{"formula": "CuGaGeP3", "sg": "P4/nmm", "xc": "r2SCAN+rVV10", "atomic volume [Å³/atom]": 16.2}
{"formula": "Sr5P3", "sg": "R-3m", "xc": "r2SCAN meta-GGA", "E_f [eV per atom]": -1.14}
{"formula": "Bi2MnSnS6", "sg": "C2/m", "xc": "r2SCAN+rVV10", "mass density [g/cc]": 5.60, "formation energy ΔEcp relative to the most competing phases [meV atom⁻¹]": 12, "atomisation energy per atom [eV per atom]": 3.64}
{"formula": "SiB2P2", "sg": "I4_1md", "xc": "r2SCAN meta-GGA", "calculated Eg (direct) [eV]": 0.88}
{"formula": "ZrWO5", "sg": "C2/m", "xc": "r2SCAN+rVV10", "magnetic moment [μB/atom]": 0.00}
{"formula": "Ba3Fe2Sc2As2O5", "sg": "I4/mmm", "xc": "r2SCAN meta-GGA", "shear modulus [GPa]": 52, "Young's modulus E [GPa]": 131}
{"formula": "SnSiF", "sg": "P2", "xc": "r2SCAN+rVV10", "mass density [g/cc]": 4.26, "formation energy ΔEcp relative to the most competing phases [meV atom⁻¹]": 150, "atomisation energy per atom [eV per atom]": 4.32, "electronic DOS g(EF) [per eV per atom]": 0.19}
{"formula": "BaYCuFeO5", "sg": "I4/mmm", "xc": "r2SCAN+U", "atomic volume [Å³/atom]": 12.8}
{"formula": "Bi2GeSe4", "sg": "R-3m", "xc": "r2SCAN+D4", "E_f [eV per atom]": -0.35}
{"formula": "BeScON", "sg": "Pca2_1", "xc": "AFQMC on cohesion (with the RPA's size correction)", "AFQMC atomization energy per atom [eV per atom]": 6.21, "correlation share of E_coh [%]": 31}
{"formula": "NaTaWN4", "sg": "Pna2_1", "xc": "r2SCAN meta-GGA", "E_f [eV per atom]": -0.78}
{"formula": "MnCu4Ga (01-12)", "sg": "P-3m1", "xc": "r2SCAN meta-GGA", "electron work function [eV]": 4.38}